Simulation summary

compound	space group	case	theory	remark	result
strontium manganese oxide (Sr<sub>2</sub>MnO<sub>3</sub>)	Immm	at the lattice parameters of Sr<sub>2</sub>CuO<sub>3</sub>	DFT-PBEsol	-	min. optical phonon freq. at Γ (imag. as negative) 126.3 cm-1
indium germanide (InGe)	P4/mmm	-	DFT-r2SCAN	-	min. optical phonon freq. at Γ (imag. as negative) 53.15 cm-1
Al4PAs3	P-4m2	+3% biaxial strain in the (001) plane	DFT-PBEsol	-	min. optical phonon freq. at Γ (imag. as negative) 83.98 cm-1; Tr(κ<sub>L</sub>)/3 at room temperature 41.99 W/m·K; lattice thermal conductivity perpendicular to the c axis at room temperature 47.09 W/m·K; c-axis component of the lattice thermal conductivity tensor at room temperature 31.79 W/m·K; Tr(κ<sub>L</sub>)/3 at room temperature with zero isotopic mass variance 41.99 W/m·K
lanthanum palladium copper germanide (La<sub>2</sub>PdCuGe<sub>2</sub>)	P-6m2	pressure: 3 GPa	DFT-r2SCAN	-	min. optical phonon freq. at Γ (imag. as negative) 32.94 cm-1
Sc-Zn compound ScZn<sub>2</sub>	P6/mmm	-	DFT-PBEsol	-	min. optical phonon freq. at Γ (imag. as negative) 115.5 cm-1
La-Ag-Mg-Ga compound LaAgMgGa<sub>4</sub>	P4/mmm	-	DFT-r2SCAN	doubtful	min. optical phonon freq. at Γ (imag. as negative) 51.74 cm-1
Cd<sub>7</sub>S<sub>4</sub>TeSe<sub>2</sub>	Cm	-	Stillinger-Weber (force field)	-	min. optical phonon freq. at Γ (imag. as negative) 48.42 cm-1
zinc indium aluminum sulfide (ZnInAlS<sub>4</sub>)	I-4	(100) plane strained biaxially by +3%	DFT-r2SCAN	-	min. optical phonon freq. at Γ (imag. as negative) 89.85 cm-1; one-third of the trace of the high-frequency dielectric tensor 5.051; directionally averaged long-wavelength refractive index 2.247
V-Mo compound V<sub>3</sub>Mo<sub>5</sub>	P4/mmm	(001) plane strained biaxially by -1.5%	DFT-PBEsol	-	min. optical phonon freq. at Γ (imag. as negative) 74.35 cm-1
TiPt2Cu	I4/mmm	-	DFT-HSE06	-	min. optical phonon freq. at Γ (imag. as negative) 114.6 cm-1
AgIn<sub>3</sub>Sb<sub>2</sub>Te<sub>2</sub>	P-4m2	(001) plane strained biaxially by +1%	GAM	-	min. optical phonon freq. at Γ (imag. as negative) 28.95 cm-1
In<sub>2</sub>Ga<sub>2</sub>S<sub>5</sub>Se	C2	uniaxial [100] strain of -4.5%, laterally clamped	DFT-r2SCAN	-	min. optical phonon freq. at Γ (imag. as negative) 60.18 cm-1